Computed values

B2GP-PLYP-D3(BJ)//ωB97X-D3(BJ) predicts that the loss of CH3 from CHF2OCH3 to give CHF2O in the gas phase (parent molecule: difluoromethyl methyl ether) (remark: not checked against measurements) has a bond dissociation energy at 0 K of 3.84 eV. r²SCAN-D4//ωB97X-D3(BJ) predicts that the unimolecular decomposition of SiF3I(g) to SiF2I(g) and F(g) (remark: not checked against measurements) has a bond dissociation energy at 0 K of 6.56 eV. B2GP-PLYP-D3(BJ)//ωB97X-D3(BJ) gives the loss of NH3 from SiCl(NH3) to give SiCl in the gas phase (remark: not checked against measurements) a bond dissociation energy at 0 K of 0.84 eV. ωB97M-V//ωB97X-D3(BJ) predicts that the loss of CH3 from NiPr to give CH3CHN in the gas phase (parent molecule: isopropylnitrene) (remark: not checked against measurements) has a bond dissociation energy at 0 K of 0.86 eV. B2GP-PLYP-D3(BJ)//ωB97X-D3(BJ) gives the gas-phase dissociation iPrCp → C8H10 (SMILES CC(C)C1=CC=C[C]1) + H (parent molecule: isopropylcyclopentadienyl radical) (remark: not checked against measurements) a bond dissociation energy at 0 K of 4.81 eV. ωB97M-V//ωB97X-D3(BJ) predicts that the gas-phase dissociation RhMe2 → RhMe + CH3 (remark: not checked against measurements; a ground state's spin is unsure) has a bond dissociation energy at 0 K of 2.32 eV. CCSD(T)//ωB97X-D3(BJ) gives the gas-phase dissociation GeMe2Et → GeMe2 + C2H5 (remark: not checked against measurements; a structure keeps a stray imaginary mode) a bond dissociation energy at 0 K of 1.92 eV. r²SCAN-D4//ωB97X-D3(BJ) predicts that the gas-phase dissociation WO2Me2 → W(O)Me2 + O (remark: not checked against measurements; a ground state's spin is unsure) has a bond dissociation energy at 0 K of 7.93 eV. ωB97M-V//ωB97X-D3(BJ) gives the gas-phase dissociation SiCl(OMe)2 → SiCl(OMe) + OCH3 (remark: not checked against measurements) a bond dissociation energy at 0 K of 2.65 eV. r²SCAN-D4//ωB97X-D3(BJ) gives the gas-phase dissociation TaCl3(OMe) → TaCl2(OMe) + Cl (remark: not checked against measurements) a bond dissociation energy at 0 K of 4.41 eV. PBE0-D3(BJ)//ωB97X-D3(BJ) predicts that the gas-phase dissociation SiMe2(NiPr2) → SiMe(NiPr2) + CH3 (remark: not checked against measurements) has a bond dissociation energy at 0 K of 2.17 eV. ωB97M-V//ωB97X-D3(BJ) gives the gas-phase dissociation AlMe2(NH3) → AlMe(NH3) + CH3 (remark: not checked against measurements) a bond dissociation energy at 0 K of 2.18 eV. CCSD(T)//ωB97X-D3(BJ) gives the gas-phase dissociation Zr(NH2)(NMe2) → Zr(NMe2) + NH2 (remark: not checked against measurements; a ground state's spin is unsure) a bond dissociation energy at 0 K of 4.20 eV. ωB97M-V//ωB97X-D3(BJ) predicts that the unimolecular decomposition of TiCl3(OH)(g) to TiCl2(OH)(g) and Cl(g) (remark: not checked against measurements) has a bond dissociation energy at 0 K of 3.71 eV. r²SCAN-D4//ωB97X-D3(BJ) gives the unimolecular decomposition of SeBr2(g) to SeBr(g) and Br(g) (remark: not checked against measurements) a bond dissociation energy at 0 K of 2.06 eV. PBE0-D3(BJ)//ωB97X-D3(BJ) gives the gas-phase dissociation Sn(vinyl)3 → Sn(vinyl)2 + C2H3 (remark: not checked against measurements) a bond dissociation energy at 0 K of 1.85 eV.